Simulation summary

- Sr2IrAl (space group R3m): RPA on RPBE's orbitals, for r²SCAN's lowest face RPA surface energy 0.33 J/m^2